amorphous In-Ga-Zn oxide (In:Ga:Zn = 1:1:4), O atom (neighbours Ga at 1.81 Å (which has 4 O), Zn at 1.86 Å (4 O), Zn at 1.93 Å (4 O)), defect-free, quenched sample 6, 1 eV broadening, energy scale calibrated to ZnO's measured peak; r2SCAN with a full core hole (remark: such values missed their lab check; a learned potential made the glass); O K-edge XANES onset energy at σ = 0.25 Mb: 532.38 eV; absorption-weighted mean photon energy ⟨E⟩ at the O K edge from 528 to 548 eV: 538.79 eV; photon energy of the 1st of 4 absorption maxima at the oxygen K edge: 535.0 eV; energy of the 2nd of 4 peaks in the O K-edge XANES: 536.7 eV; E_peak (O K-edge absorption, peak 3 of 4): 540.9 eV; oxygen K-edge absorption peak energy (4th of 4 peaks): 542.7 eV
a-InZnO (In:Zn = 5:1), O atom (neighbours Zn at 1.99 Å (which has 4 O), In at 2.11 Å (6 O), In at 2.12 Å (5 O); 3.23 Å from the defect) at an O vacancy (charge 0; the missing O was bonded to 3 In and 1 Zn; nearest metals In at 2.0 Å, In at 2.2 Å, In at 2.5 Å, Zn at 3.3 Å and In at 3.5 Å), 1 eV broadening, energy scale calibrated to ZnO's measured peak; r2SCAN with half a core hole (remark: such values missed their lab check; a learned potential made the glass; it may ionize in a larger cell); O K-edge XANES onset energy at σ = 0.25 Mb: 531.00 eV; absorption-weighted mean photon energy ⟨E⟩ at the O K edge from 528 to 548 eV: 538.36 eV; photon energy of the 1st of 4 absorption maxima at the oxygen K edge: 533.0 eV; energy of the 2nd of 4 peaks in the O K-edge XANES: 538.3 eV; E_peak (O K-edge absorption, peak 3 of 4): 542.3 eV; oxygen K-edge absorption peak energy (4th of 4 peaks): 544.4 eV
amorphous In-Ga oxide (In:Ga = 1:1), O atom (of those within 4 Å) whose 1s level changes most at an O vacancy (charge 0); LAK with a full core hole on r2SCAN geometries (remark: such values missed their lab check; a learned potential made the glass; some sites may ionize in a larger cell; some sites aren't minima in HSE06; some sites include a lasting rearrangement of the glass); photon energy at which the O K-edge cross-section first reaches 0.25 Mb, averaged over the 3 sites bonded to 2 In and 2 Ga (1 eV broadening, calibrated to the measured ZnO peak): 531.46 eV; 3-site average of the K-shell photoabsorption threshold Eth of O in 3-fold In coordination (0.25 Mb crossing, 1 eV smearing, calibrated to the experimental ZnO peak position): 531.34 eV; photon energy at which the O K-edge cross-section first reaches 0.25 Mb, averaged over the 3 sites bonded to 3 In and 1 Ga (1 eV broadening, calibrated to the measured ZnO peak): 531.53 eV; photon energy at which the O K-edge cross-section first reaches 0.25 Mb, averaged over the 5 sites bonded to 1 In and 2 Ga (1 eV broadening, calibrated to the measured ZnO peak): 532.12 eV; site-averaged O K-edge XANES centroid (32 sites, range 528–548 eV, broadening 1 eV, aligned to the experimental ZnO peak): 538.50 eV; lowest O K-edge XAS centroid among 32 sites (528–548 eV window, 1 eV broadening, aligned to the experimental peak of ZnO): 537.92 eV
a-InGaZnO4 obtained at a quenching rate of 3 K ps⁻¹, O atom (of those within 4 Å) whose 1s level changes most at an O vacancy (charge +2); r2SCAN with a full core hole (remark: such values missed their lab check; a learned potential made the glass; some sites aren't minima in HSE06; some sites include a lasting rearrangement of the glass); onset energy E_onset of the O K absorption edge at 0.25 Mb (average of 38 site values, 1 eV broadening, calibrated against the measured ZnO peak): 531.78 eV; lower end of the range of oxygen K-edge onsets across 38 sites (defined at 0.25 Mb, 1 eV spectral broadening, energy axis calibrated with the measured ZnO peak): 530.17 eV; O K-edge XANES onset energy (maximum across 38 sites, 0.25 Mb cross-section criterion, 1 eV broadening, energy scale aligned with the measured ZnO peak): 532.61 eV; SD (1σ) of the O K-edge XANES onset energy over 38 sites: 0.56 eV; photon energy at which the O K-edge cross-section first reaches 0.25 Mb, averaged over the 4 sites bonded to 2 In and 2 Ga (1 eV broadening, calibrated to the measured ZnO peak): 532.29 eV; 5-site average of the K-shell photoabsorption threshold Eth of O in a coordination environment of 2 In, 1 Ga and 1 Zn (0.25 Mb crossing, 1 eV smearing, calibrated to the experimental ZnO peak position): 531.96 eV
amorphous 3:2:1 indium-gallium-zinc oxide, O atom (neighbours In at 2.23 Å (which has 5 O), In at 2.24 Å (6 O), In at 2.28 Å (6 O), In at 2.33 Å (5 O)), defect-free, quenched sample 1, 1 eV broadening, energy scale calibrated to ZnO's measured peak; r2SCAN with half a core hole (remark: such values missed their lab check; a learned potential made the glass); O K-edge XANES onset energy at σ = 0.25 Mb: 530.78 eV; absorption-weighted mean photon energy ⟨E⟩ at the O K edge from 528 to 548 eV: 537.84 eV; photon energy of the 1st of 3 absorption maxima at the oxygen K edge: 532.8 eV; energy of the 2nd of 3 peaks in the O K-edge XANES: 537.5 eV; E_peak (O K-edge absorption, peak 3 of 3): 544.0 eV
a-GaZnO (Ga:Zn = 2:1), O atom (neighbours Ga at 1.83 Å (which has 4 O), Ga at 1.89 Å (4 O), Ga at 1.91 Å (5 O)), defect-free, quenched sample 7, 1 eV broadening, energy scale calibrated to ZnO's measured peak; LAK with a full core hole on r2SCAN geometries (remark: such values missed their lab check; a learned potential made the glass); O K-edge XANES onset energy at σ = 0.25 Mb: 533.15 eV; absorption-weighted mean photon energy ⟨E⟩ at the O K edge from 528 to 548 eV: 538.79 eV; photon energy of the 1st of 2 absorption maxima at the oxygen K edge: 535.1 eV; energy of the 2nd of 2 peaks in the O K-edge XANES: 540.3 eV
amorphous 5:1:6 indium-gallium-zinc oxide, mean spectrum of 8 random O atoms, defect-free, quenched sample 5, 1 eV broadening, energy scale calibrated to ZnO's measured peak; r2SCAN with half a core hole (remark: such values missed their lab check; a learned potential made the glass); O K-edge XANES onset energy at σ = 0.25 Mb: 531.29 eV; absorption-weighted mean photon energy ⟨E⟩ at the O K edge from 528 to 548 eV: 538.59 eV; photon energy of the 1st of 2 absorption maxima at the oxygen K edge: 533.8 eV; energy of the 2nd of 2 peaks in the O K-edge XANES: 537.9 eV
amorphous In-Ga-Zn oxide (In:Ga:Zn = 10:1:1), O atom (neighbours Ga at 1.91 Å (which has 4 O), In at 2.11 Å (5 O), In at 2.26 Å (6 O), In at 2.30 Å (6 O)), defect-free, quenched sample 6, 1 eV broadening, energy scale calibrated to ZnO's measured peak; r2SCAN with a full core hole (remark: such values missed their lab check; a learned potential made the glass); O K-edge XANES onset energy at σ = 0.25 Mb: 532.05 eV; absorption-weighted mean photon energy ⟨E⟩ at the O K edge from 528 to 548 eV: 538.41 eV; photon energy of the 1st of 2 absorption maxima at the oxygen K edge: 533.8 eV; energy of the 2nd of 2 peaks in the O K-edge XANES: 537.8 eV
amorphous 4:2:3 indium-gallium-zinc oxide, O atom (neighbours Ga at 1.84 Å (which has 4 O), Ga at 1.86 Å (4 O), In at 2.12 Å (6 O)), defect-free, quenched sample 5, 1 eV broadening, energy scale calibrated to ZnO's measured peak; r2SCAN with a full core hole (remark: such values missed their lab check; a learned potential made the glass); O K-edge XANES onset energy at σ = 0.25 Mb: 532.54 eV; absorption-weighted mean photon energy ⟨E⟩ at the O K edge from 528 to 548 eV: 538.73 eV; photon energy of the 1st of 2 absorption maxima at the oxygen K edge: 534.1 eV; energy of the 2nd of 2 peaks in the O K-edge XANES: 538.1 eV
amorphous 2:1:1 indium-gallium-zinc oxide, O atom (neighbours Zn at 1.91 Å (which has 4 O), Zn at 1.98 Å (4 O), In at 2.20 Å (5 O), In at 2.39 Å (6 O); 2.67 Å from the defect) at an O vacancy (charge +2; the missing O was bonded to 3 In and 1 Zn; nearest metals In at 2.2 Å, In at 2.6 Å, Zn at 2.7 Å, In at 2.7 Å and In at 3.3 Å), 1 eV broadening, energy scale calibrated to ZnO's measured peak; r2SCAN with a full core hole (remark: such values missed their lab check; a learned potential made the glass; includes a lasting rearrangement of the glass); O K-edge XANES onset energy at σ = 0.25 Mb: 531.65 eV; absorption-weighted mean photon energy ⟨E⟩ at the O K edge from 528 to 548 eV: 538.36 eV; photon energy of the 1st of 4 absorption maxima at the oxygen K edge: 534.6 eV; energy of the 2nd of 4 peaks in the O K-edge XANES: 539.1 eV; E_peak (O K-edge absorption, peak 3 of 4): 544.4 eV; oxygen K-edge absorption peak energy (4th of 4 peaks): 546.7 eV
amorphous In-Ga oxide (In:Ga = 3:1), O atom (neighbours Ga at 1.94 Å (which has 5 O), In at 2.17 Å (6 O), In at 2.26 Å (5 O), In at 2.26 Å (5 O)), defect-free, quenched sample 8, 1 eV broadening, energy scale calibrated to ZnO's measured peak; LAK with a full core hole on r2SCAN geometries (remark: such values missed their lab check; a learned potential made the glass); O K-edge XANES onset energy at σ = 0.25 Mb: 531.65 eV; absorption-weighted mean photon energy ⟨E⟩ at the O K edge from 528 to 548 eV: 538.59 eV; photon energy of the 1st of 4 absorption maxima at the oxygen K edge: 533.7 eV; energy of the 2nd of 4 peaks in the O K-edge XANES: 537.5 eV; E_peak (O K-edge absorption, peak 3 of 4): 540.3 eV; oxygen K-edge absorption peak energy (4th of 4 peaks): 546.7 eV
amorphous Ga-Zn oxide (Ga:Zn = 1:1), O atom (neighbours Ga at 1.81 Å (which has 4 O), Ga at 1.83 Å (4 O), Zn at 2.04 Å (4 O); 2.28 Å from the defect) at an O vacancy (charge +2; the missing O was bonded to 1 Ga and 3 Zn; nearest metals Zn at 2.0 Å, Zn at 2.3 Å, Zn at 2.5 Å, Ga at 3.2 Å and Ga at 3.2 Å), 1 eV broadening, energy scale calibrated to ZnO's measured peak; LAK with a full core hole on r2SCAN geometries (remark: such values missed their lab check; a learned potential made the glass; includes a lasting rearrangement of the glass); O K-edge XANES onset energy at σ = 0.25 Mb: 532.08 eV; absorption-weighted mean photon energy ⟨E⟩ at the O K edge from 528 to 548 eV: 538.88 eV; photon energy of the 1st of 5 absorption maxima at the oxygen K edge: 533.5 eV; energy of the 2nd of 5 peaks in the O K-edge XANES: 536.1 eV; E_peak (O K-edge absorption, peak 3 of 5): 538.4 eV; oxygen K-edge absorption peak energy (4th of 5 peaks): 540.8 eV
amorphous In-Zn oxide (In:Zn = 1:3), O atom (neighbours In at 2.16 Å (which has 5 O), In at 2.21 Å (5 O), In at 2.32 Å (5 O), Zn at 2.48 Å (5 O); 1.65 Å from the defect) at an O vacancy (charge +2; the missing O was bonded to 3 In and 1 Zn; nearest metals In at 2.0 Å, Zn at 2.3 Å, In at 2.4 Å, In at 2.7 Å and In at 3.5 Å), 1 eV broadening, energy scale calibrated to ZnO's measured peak; LAK with a full core hole on r2SCAN geometries (remark: such values missed their lab check; a learned potential made the glass; includes a lasting rearrangement of the glass); O K-edge XANES onset energy at σ = 0.25 Mb: 530.82 eV; absorption-weighted mean photon energy ⟨E⟩ at the O K edge from 528 to 548 eV: 537.50 eV; photon energy of the 1st of 3 absorption maxima at the oxygen K edge: 532.2 eV; energy of the 2nd of 3 peaks in the O K-edge XANES: 534.3 eV; E_peak (O K-edge absorption, peak 3 of 3): 537.8 eV
a-InGaO (In:Ga = 1:2), O atom (neighbours Ga at 1.98 Å (which has 6 O), In at 2.12 Å (5 O), In at 2.12 Å (5 O), Ga at 2.34 Å (5 O)), defect-free, quenched sample 2, 1 eV broadening, energy scale calibrated to ZnO's measured peak; r2SCAN with half a core hole (remark: such values missed their lab check; a learned potential made the glass); O K-edge XANES onset energy at σ = 0.25 Mb: 531.31 eV; absorption-weighted mean photon energy ⟨E⟩ at the O K edge from 528 to 548 eV: 538.98 eV; photon energy of the 1st of 4 absorption maxima at the oxygen K edge: 532.6 eV; energy of the 2nd of 4 peaks in the O K-edge XANES: 534.9 eV; E_peak (O K-edge absorption, peak 3 of 4): 537.1 eV; oxygen K-edge absorption peak energy (4th of 4 peaks): 539.9 eV
a-InGaO (In:Ga = 2:1), O atom (neighbours In at 2.12 Å (which has 5 O), In at 2.13 Å (5 O), Ga at 2.20 Å (5 O), In at 2.38 Å (6 O); 2.22 Å from the defect) at an O vacancy (charge +2; the missing O was bonded to 4 In; nearest metals In at 2.2 Å, In at 2.3 Å, In at 2.3 Å, In at 2.5 Å and In at 3.6 Å), 1 eV broadening, energy scale calibrated to ZnO's measured peak; r2SCAN with a full core hole (remark: such values missed their lab check; a learned potential made the glass); O K-edge XANES onset energy at σ = 0.25 Mb: 531.33 eV; absorption-weighted mean photon energy ⟨E⟩ at the O K edge from 528 to 548 eV: 538.07 eV; photon energy of the 1st of 4 absorption maxima at the oxygen K edge: 532.8 eV; energy of the 2nd of 4 peaks in the O K-edge XANES: 534.4 eV; E_peak (O K-edge absorption, peak 3 of 4): 538.3 eV; oxygen K-edge absorption peak energy (4th of 4 peaks): 544.2 eV
a-InZnO (In:Zn = 2:1), O atom (neighbours Zn at 1.99 Å (which has 4 O), In at 2.09 Å (5 O), In at 2.14 Å (5 O), In at 2.21 Å (6 O)), defect-free, quenched sample 6, 1 eV broadening, energy scale calibrated to ZnO's measured peak; r2SCAN with half a core hole (remark: such values missed their lab check; a learned potential made the glass); O K-edge XANES onset energy at σ = 0.25 Mb: 531.58 eV; absorption-weighted mean photon energy ⟨E⟩ at the O K edge from 528 to 548 eV: 538.69 eV; photon energy of the 1st of 2 absorption maxima at the oxygen K edge: 535.9 eV; energy of the 2nd of 2 peaks in the O K-edge XANES: 539.2 eV
amorphous 1:1:2 indium-gallium-zinc oxide, O atom (neighbours Ga at 1.82 Å (which has 4 O), Zn at 1.93 Å (4 O), Ga at 1.93 Å (4 O); 2.91 Å from the defect) at an O vacancy (charge 0; the missing O was bonded to 2 In and 1 Ga; nearest metals Ga at 1.5 Å, In at 1.7 Å, In at 2.2 Å, Ga at 3.3 Å and Ga at 3.5 Å), 1 eV broadening, energy scale calibrated to ZnO's measured peak; LAK with a full core hole on r2SCAN geometries (remark: such values missed their lab check; a learned potential made the glass); O K-edge XANES onset energy at σ = 0.25 Mb: 532.05 eV; absorption-weighted mean photon energy ⟨E⟩ at the O K edge from 528 to 548 eV: 538.78 eV; photon energy of the 1st of 2 absorption maxima at the oxygen K edge: 535.9 eV; energy of the 2nd of 2 peaks in the O K-edge XANES: 541.9 eV
amorphous 1:2:1 indium-gallium-zinc oxide, O atom (neighbours Ga at 1.84 Å (which has 5 O), Ga at 1.87 Å (4 O), Zn at 2.33 Å (6 O)), defect-free, quenched sample 7, 1 eV broadening, energy scale calibrated to ZnO's measured peak; r2SCAN with a full core hole (remark: such values missed their lab check; a learned potential made the glass); O K-edge XANES onset energy at σ = 0.25 Mb: 531.87 eV; absorption-weighted mean photon energy ⟨E⟩ at the O K edge from 528 to 548 eV: 538.36 eV; photon energy of the 1st of 3 absorption maxima at the oxygen K edge: 534.1 eV; energy of the 2nd of 3 peaks in the O K-edge XANES: 536.9 eV; E_peak (O K-edge absorption, peak 3 of 3): 544.3 eV
amorphous Ga-Zn oxide (Ga:Zn = 1:2), O atom (neighbours Ga at 1.86 Å (which has 4 O), Ga at 2.01 Å (5 O), Zn at 2.07 Å (4 O), Zn at 2.37 Å (4 O)), defect-free, quenched sample 3, 1 eV broadening, energy scale calibrated to ZnO's measured peak; r2SCAN with half a core hole (remark: such values missed their lab check; a learned potential made the glass); O K-edge XANES onset energy at σ = 0.25 Mb: 532.02 eV; absorption-weighted mean photon energy ⟨E⟩ at the O K edge from 528 to 548 eV: 538.92 eV; photon energy of the 1st of 2 absorption maxima at the oxygen K edge: 537.3 eV; energy of the 2nd of 2 peaks in the O K-edge XANES: 541.1 eV
a-GaZnO (Ga:Zn = 1:5), O atom (neighbours Zn at 1.84 Å (which has 4 O), Zn at 1.98 Å (4 O), Zn at 1.99 Å (4 O), Zn at 2.09 Å (4 O)), defect-free, quenched sample 5, 1 eV broadening, energy scale calibrated to ZnO's measured peak; r2SCAN with half a core hole (remark: such values missed their lab check; a learned potential made the glass); O K-edge XANES onset energy at σ = 0.25 Mb: 531.96 eV; absorption-weighted mean photon energy ⟨E⟩ at the O K edge from 528 to 548 eV: 538.85 eV; photon energy of the 1st of 3 absorption maxima at the oxygen K edge: 536.5 eV; energy of the 2nd of 3 peaks in the O K-edge XANES: 539.1 eV; E_peak (O K-edge absorption, peak 3 of 3): 545.0 eV
amorphous 2:1:3 indium-gallium-zinc oxide, O atom (neighbours Zn at 2.00 Å (which has 4 O), In at 2.05 Å (5 O), In at 2.13 Å (6 O), Zn at 2.18 Å (5 O)), defect-free, quenched sample 6, 1 eV broadening, energy scale calibrated to ZnO's measured peak; LAK with a full core hole on r2SCAN geometries (remark: such values missed their lab check; a learned potential made the glass); O K-edge XANES onset energy at σ = 0.25 Mb: 532.00 eV; absorption-weighted mean photon energy ⟨E⟩ at the O K edge from 528 to 548 eV: 538.25 eV; photon energy of the 1st of 2 absorption maxima at the oxygen K edge: 534.2 eV; energy of the 2nd of 2 peaks in the O K-edge XANES: 538.3 eV
a-InZnO (In:Zn = 1:5), O atom (neighbours Zn at 1.96 Å (which has 4 O), Zn at 2.08 Å (4 O), Zn at 2.08 Å (4 O), In at 2.09 Å (5 O)), defect-free, quenched sample 6, rearranged to a lower form, 1 eV broadening, energy scale calibrated to ZnO's measured peak; r2SCAN with a full core hole (remark: such values missed their lab check; a learned potential made the glass); O K-edge XANES onset energy at σ = 0.25 Mb: 531.62 eV; absorption-weighted mean photon energy ⟨E⟩ at the O K edge from 528 to 548 eV: 538.57 eV; photon energy of the 1st of 3 absorption maxima at the oxygen K edge: 533.1 eV; energy of the 2nd of 3 peaks in the O K-edge XANES: 535.4 eV; E_peak (O K-edge absorption, peak 3 of 3): 538.6 eV
amorphous In2O3, O atom (neighbours In at 2.07 Å (which has 6 O), In at 2.16 Å (6 O), In at 2.19 Å (6 O), In at 2.28 Å (7 O)), defect-free, quenched sample 6, 1 eV broadening, energy scale calibrated to ZnO's measured peak; LAK with a full core hole on r2SCAN geometries (remark: such values missed their lab check; a learned potential made the glass); O K-edge XANES onset energy at σ = 0.25 Mb: 532.05 eV; absorption-weighted mean photon energy ⟨E⟩ at the O K edge from 528 to 548 eV: 538.27 eV; photon energy of the 1st of 2 absorption maxima at the oxygen K edge: 533.8 eV; energy of the 2nd of 2 peaks in the O K-edge XANES: 539.2 eV
amorphous In-Ga-Zn oxide (In:Ga:Zn = 2:1:2), random O atom, defect-free; r2SCAN with half a core hole (remark: such values missed their lab check; a learned potential made the glass); photon energy at which the O K-edge cross-section first reaches 0.25 Mb, averaged over the 3 sites bonded to 2 In and 2 Ga (1 eV broadening, calibrated to the measured ZnO peak): 532.18 eV; 5-site average of the K-shell photoabsorption threshold Eth of O in a coordination environment of 2 In, 1 Ga and 1 Zn (0.25 Mb crossing, 1 eV smearing, calibrated to the experimental ZnO peak position): 531.90 eV; photon energy at which the O K-edge cross-section first reaches 0.25 Mb, averaged over the 8 sites bonded to 2 In and 2 Zn (1 eV broadening, calibrated to the measured ZnO peak): 531.65 eV; photon energy at which the O K-edge cross-section first reaches 0.25 Mb, averaged over the 7 sites bonded to 3 In and 1 Zn (1 eV broadening, calibrated to the measured ZnO peak): 531.34 eV; 6-site average of the K-shell photoabsorption threshold Eth of O in a coordination environment of 1 In, 1 Ga and 1 Zn (0.25 Mb crossing, 1 eV smearing, calibrated to the experimental ZnO peak position): 531.93 eV; 3-site average of the K-shell photoabsorption threshold Eth of O in a coordination environment of 1 In, 1 Ga and 2 Zn (0.25 Mb crossing, 1 eV smearing, calibrated to the experimental ZnO peak position): 532.02 eV